Calculated properties

When a surface Ta atom (bonded to 3 N, and to Ru of the adsorbate; level with the adsorbate-free surface's top heavy atom; one of 3 alike) beside reacted RuO4 (split into Ru (on Ta) and 4 × O (on Ta)) on bare θ-TaN(0001), ending in Ta (1.12 nm⁻² coverage) is calculated with PBEsol ΔSCF on r2SCAN+rVV10 geometries (remark: its lab check passed, but had no case like this; the surface is metastable, as it has a lower form; other products may be lower), the tantalum 4f7/2 core-electron binding energy shift (ΔCEBE) from the same level in the substrate is -0.56 eV.